Computed values

formula  space group  case  functional  remark  ⁹¹Zr Fermi contact term A_iso [MHz]
baddeleyite (ZrO2)  -  C-Ge pair (C(O)–Ge(Zr)), charge -1, spin 1/2, on the O site with 4 Zr at a mean 2.21 Å, about C1 symmetry, nucleus: Zr with 6 O at 2.02 to 2.34 Å and 1 C at 2.32 Å, 2.32 Å from the atom with the most spin  DD-PBE0 on HSE06 geometries  this charge is never the stable one; the isotropic part is numerically unsure by about 3 MHz; the isotropic part lacks core polarization  -14.2
ordered Hf0.5Zr0.5O2  Pc, no. 7  La-vacancy pair (La(Zr)–V(O)), polar orthorhombic phase, Hf and Zr in alternate (001) planes, charge 0, spin 1/2, on the O site with 1 Hf and 2 Zr at a mean 2.11 Å, about C1 symmetry, nucleus: Zr with 6 O at 2.02 to 2.24 Å, 3.58 Å from the atom with the most spin  HSE06  the isotropic part is numerically unsure by about 3 MHz; the isotropic part lacks core polarization  -38.6